Computed values

trigonal HfMoCN [P3m1, No. 156], -3.6% equibiaxial strain in (0001)
functional: optB86b-vdW
density of states within about 0.2 eV of the Fermi level: 0.807 states/eV per atom
mean Fermi velocity: 2.901 10⁵ m/s

trigonal FeCo4Ni3 [P3m1, No. 156], +1.8% shear deformation between [11-20] and [1-100]
functional: DFT (PBEsol)
density of states within about 0.2 eV of the Fermi level: 1.128 states/eV per atom
spin polarisation near the Fermi level: -61.52 %
largest spin moment on one atom: 2.148 μB
energy relative to the unstrained cell: 0.949 meV/atom
shear stress: 1.601 GPa

rhombohedral SnGeSb2Se5 [R3m, No. 160]
functional: r²SCAN+rVV10
remark: doubtful
density of states within about 0.2 eV of the Fermi level: 0.084 states/eV per atom

rhombohedral Mo3Cr3Pb2 [R32, No. 155]
functional: DFT (PBE)
density of states within about 0.2 eV of the Fermi level: 0.830 states/eV per atom
spin polarisation near the Fermi level: 25.42 %
largest spin moment on one atom: 1.129 μB